With rev-vdW-DF2, we obtain for a bilayer of GaSe-type Ga2SSe (S-Ga-Ga-Se from the bottom) on GaSe-type Ga2SSe (Se-Ga-Ga-S from the bottom) midway between AbbA BaaB and AbbA CbbC stacking (sites lettered from the bottom, anions in capitals) (remark: not checked against measurements; sensitive to the choice of valence shells) a relative stacking energy (reference: AbbA BaaB) of 13.13 meV per unit cell and a perpendicular distance between facing atomic planes of neighbouring layers of 3.218 Å.